Calculations on MoTa₅ (P4/mmm) with r2SCAN (remark: without LO-TO splitting) yield a maximum zone-center phonon frequency (no LO-TO splitting) of 209 cm⁻¹.
With PBEsol, we obtain for Sc₂Te₂Se (Cc) (+3% shear strain between [010] and [001]) (remark: without LO-TO splitting) a maximum zone-center phonon frequency (no LO-TO splitting) of 277 cm⁻¹.
Calculations on beta-BeO with AM05 (remark: without LO-TO splitting) yield a maximum zone-center phonon frequency (no LO-TO splitting) of 966 cm⁻¹. When BeO (bromellite, P63mc) is measured, the highest zone-centre phonon is 1097 cm⁻¹ (Raman).
Calculations on AlGaHgS₃Se (P1) (-2% biaxial strain in the (010) plane) with r2SCAN (remark: without LO-TO splitting) yield a maximum zone-center phonon frequency (no LO-TO splitting) of 453 cm⁻¹.
With MACE-MPA-0 (machine-learned potential), we obtain for AlZr₂Mg₂ (I4/mmm) (remark: without LO-TO splitting) a maximum zone-center phonon frequency (no LO-TO splitting) of 275 cm⁻¹.
With MACE-MPA-0 (machine-learned potential), we obtain for Al₂GaCo₃ (P4/mmm) (remark: without LO-TO splitting) a maximum zone-center phonon frequency (no LO-TO splitting) of 359 cm⁻¹.
Calculations on Nb₃Ta₃As₃Sb₂P (C2) (-2.25% biaxial strain in the (001) plane) with PBEsol (remark: without LO-TO splitting) yield a maximum zone-center phonon frequency (no LO-TO splitting) of 364 cm⁻¹.
With AM05, we obtain for CsO₂F₂ (C2/m) (remark: without LO-TO splitting) a maximum zone-center phonon frequency (no LO-TO splitting) of 1555 cm⁻¹.